near-interface oxygen vacancy in a-La2O3/a-SiO2, interface 2, depth 4.0 Å into a-La2O3, 4 lanthanum neighbors / TASK (remark: one site in one model; the defect moves or rebonds away from this site; not converged with the cell's size; a lower structure may be missing; the same calculation in HSE06 missed its lab check) / Et − Ev (+2/0), a-La2O3: 3.80 eV